First-principles data

Formula & Case & Method & Remark & Absolute difference in E$_{vac}$ between the top and bottom surfaces [eV] & IP − IP_bare (each from the bulk valence band edge and averaged over both faces) [eV] \\
\hline
a free-standing (101) film of 5 cation layers cut from tetragonal (P42/nmc) HfO2 & indexed on a 3.6 × 3.6 × 5.2 Å cell, with 4 HF taken up on each face per 45 Å² cell & r²SCAN+rVV10 & not checked against measurements; it may have no barrier to the lower form; sensitive to the arrangement of H; only metastable & 0.06 & -1.04 \\